First-principles data

Y6BS5(100) (No. 12), 9.4-Å-thick slab by SevenNet-l3i5 (machine-learned potential) => surface energy per unit area 1.07 J/m²